DFT results

Calculations on a substitutional P impurity at the S site (site 1 of 3) in WReS3Se (space group P3m1) (doped with 16.7% phosphorus) with PBE yield a D(E) averaged from about 0.4 eV below to about 0.4 eV above EF of 0.245 states/eV per atom.

Calculations on WGe2 (tungsten digermanide) (space group I4/mmm) with PBEsol yield a lattice constant a of 3.306 Å, a c lattice constant of 8.197 Å, a mass density of 12.20 g cm⁻³, an average nearest-neighbor distance of 2.678 Å and a minimum atomic pair distance r_min of 2.671 Å. Experimentally, WGe2 (I4/mmm) has a = 3.32, c = 8.192 Å (MoSi2 type, Ge-rich limit of homogeneity range, quenched from 77 kbar synthesis, X-ray powder diffraction) and a density of 12.1 g/cm³ (MoSi2 type, X-ray density, Ge-rich limit of homogeneity range, X-ray powder diffraction).

Calculations on the (110) surface of rock-salt PbTe (space group Fm-3m) (18.2 Å film) with HSE06@PBE yield a CBM depth below vacuum of 3.82 eV. When PbTe (Fm-3m) is measured, the electron affinity is 4.7 eV.

Calculations on a neutral O vacancy defect (site 3 of 3) in a sheet of HfZrO3Te (24-atom host supercell) with PBEsol (remark: doubtful) yield a CBM depth below vacuum of 4.15 eV.

With PBEsol, we obtain for Si4SnGe3 (space group P2_1/m) a V/N of 22.6 A^3/atom.

Calculations on TiFe2Ni3O8 (space group C2/m) with PBEsol (remark: doubtful) yield a magnetization M of 0.29 μ_B/atom. As measured, Ni1.5FeTi0.5O4 (alloy, spinel, Fd-3m) has a saturation moment per atom of 0.207 μB (from measurements above 20 K).

With MACE-MPA-0 (machine-learned potential), we obtain for Ti3W (space group Fm-3m) (remark: doubtful: the cell and its end members may not have kept one structure) an enthalpy of mixing ΔH_mix with respect to pure Im-3m tungsten and Im-3m titanium of -23.21 meV per atom.

With PET-OMat-S (machine-learned potential), we obtain for the (110) surface of B2 AuMg (space group Pm-3m) (9.2 Å film) a surface energy γ of 0.80 J m⁻².

Calculations on a substitutional Cl impurity at the S site (next to 3 Ta) in TaMoS2Se2 (space group P3m1) (site fraction 1/8) with PBE+D3(BJ) yield a lattice constant a of 3.286 Å, a c lattice constant of 12.40 Å, an average distance from the dopant site to its 3 nearest neighbors of 2.554 Å and a per-atom volume change ΔV/V0 of 0.196 %.

Calculations on a substitutional Si impurity at the Al site in IrCuAl2 (space group Pmmm) (6.25% Si doping, -3% biaxial strain in the (100) plane) with PW91 yield a D(E) averaged from about 0.4 eV below to about 0.4 eV above EF of 0.336 states/eV per atom.

With MACE-MPA-0 (machine-learned potential), we obtain for La2NiS4 (space group I4/mmm) a lowest optical-branch frequency at the BZ center (negative for an imaginary mode) of 23.18 cm^-1.

Calculations on the (11-20) surface of PbSnSSe (space group R3m) (6.3-Å-thick slab) with PBEsol yield a calculated Eg^dir of 0.668 eV.

Calculations on Al3GaP4 (space group Pm) with r2SCAN yield a mass density of 2.780 g cm⁻³, an average nearest-neighbor distance of 2.367 Å, a lattice constant a of 6.351 Å, a unit-cell edge length b of 3.863 Å, a c lattice constant of 6.684 Å and a conventional-cell β of 90.02 °.

Calculations on a neutral Ta vacancy defect in B-tantalum pentoxide (28-atom host supercell) with PBEsol yield a net spin magnetic moment per cell of 1 μB and a maximum atom-resolved spin moment of 0.348 μB.

With PBEsol, we obtain for a substitutional As impurity at the Te site in Hg4Te3S (space group P-43m) (site fraction 1/12) an energy of substitution of 0.78 eV.

Calculations on a neutral Nb-on-Hf antisite defect (site 2 of 3) in Hf5Nb3N8 (space group P2/m) (32-site supercell, all Δμ = 0 relative to the elemental phases) with PET-OMat-S (machine-learned potential) yield a ΔEf of 1.53 eV.